Calculated properties

When a suspended (001)-oriented film, 1.17 nm in thickness, of moly disilicide (I4/mmm, No. 139) (atomic layers: 9, termination: Si on Mo (both surfaces), as-cut outer layer spacing: 1.29 Å, adsorbate: O (ordered, top surface), coverage: 9.7 atoms/nm², temperature: 300 K, current direction: [010]) is calculated with r2SCAN (remark: not checked against measurements; partly reconstructed from the ideal cut), the ballistic conductance per width G/W at -0.2 eV relative to the Fermi level is 4.80 G₀/nm, the ballistic conductance per width G/W at -0.1 eV relative to the Fermi level is 3.56 G₀/nm, the ballistic conductance per width G/W at +0.1 eV relative to the Fermi level is 4.66 G₀/nm and the ballistic conductance per width G/W at +0.2 eV relative to the Fermi level is 5.48 G₀/nm.
When a free-standing 1.16 nm thick (100) film of Ta (Im-3m) (7 atomic layers, 300 K, current along [001]) is calculated with PBEsol + non-self-consistent spin-orbit coupling on rescaled r2SCAN geometries (remark: not checked against measurements), the ballistic conductance normalised to width is 15.7 G₀/nm, the ballistic conductance per unit cross-sectional area is 1.06 ×10¹⁵ S/m², the ballistic conductance per unit area relative to bulk is 0.569 and the fraction of bulk conductivity at the same constant scattering time is 0.432.
When a suspended (100)-oriented film, 0.5 nm in thickness, of columbium (Im-3m, No. 229) (at 300 K, for charge transport in the [001] direction in a slab of 3 atomic planes) is calculated with PBEsol + non-self-consistent spin-orbit coupling on rescaled r2SCAN geometries (remark: not checked against measurements), the ballistic conductance per width G/W at -0.2 eV relative to the Fermi level is 8.46 G₀/nm, the ballistic conductance per width G/W at -0.1 eV relative to the Fermi level is 8.11 G₀/nm, the ballistic conductance per width G/W at +0.1 eV relative to the Fermi level is 5.00 G₀/nm and the ballistic conductance per width G/W at +0.2 eV relative to the Fermi level is 3.87 G₀/nm.
When a suspended (110)-oriented film, 4 nm in thickness, of rhodium aluminide (Pm-3m, No. 221) (at 300 K, for charge transport in the [1-10] direction in a slab of 19 atomic planes) is calculated with r2SCAN (remark: not checked against measurements), the ballistic conductance normalised to width is 18.5 G₀/nm, the ballistic conductance per unit cross-sectional area is 0.359 ×10¹⁵ S/m², the ballistic conductance per unit area relative to bulk is 0.872 and the fraction of bulk conductivity at the same constant scattering time is 0.747.